DFT results

| crystal | case | functional | remark | ⟨ICOHP⟩ of F–Hf bonds, added F bound to 2 Hf [eV] | average F–Hf ICOBI of added F atoms coordinated to 2 Hf |
|---|---|---|---|---|---|
| rearranged, initially bare m-HfO2(001) slab with O replaced at an areal density of 8.5 nm⁻² by 2 F per O | 1.05 nm^2 surface supercell | r2SCAN+rVV10 | a rebuilt layer, which a real surface needn't reach; from a provisional projection | -4.35 | 0.44 |